DFT results

1. orthorhombic CaLaCuS3 in No. 62: DFT-r2SCAN shortest Cu–S bond length 2.31 Å, shortest La–S bond length 2.87 Å, shortest Ca–S bond length 2.90 Å
2. tetragonal CaAg8Zn4 in No. 139: DFT-r2SCAN ⟨V_Bader⟩(Ca) 14.2 Å^3, ⟨V_Bader⟩(Ag) 19.4 Å^3, ⟨V_Bader⟩(Zn) 14.2 Å^3
3. monoclinic Rb2LaUTe4 in No. 10: r2SCAN+rVV10 volume 39.8 A^3/atom
4. monoclinic RbK3Pa2Se6 in No. 12: r2SCAN+rVV10 ΔHf -1.61 eV atom⁻¹